Calculated properties

At the DFT (PBEsol) level, InSbSe2Te (R3m) (remark: doubtful: the gap is so narrow that the bands may be inverted) shows an electron band mass of 0.19 m_0.
At the PET-OMat-S+D3(BJ) (machine-learned potential) level, ordered In0.75Ga0.25Se (P3m1) shows a volume per atom of 28 Å^3/atom.
At the DFT-LDA level, wurtzite aluminum nitride shows a calculated minimum direct energy gap of 4.369 eV. Experiment gives AlN (P63mc) a band gap of 6.28 eV (hexagonal, 0 K).
According to revPBE, a free-standing 2D crystal of HfSn3S4Se4 (remark: doubtful) has a valence band maximum below the vacuum level of 6.0 eV.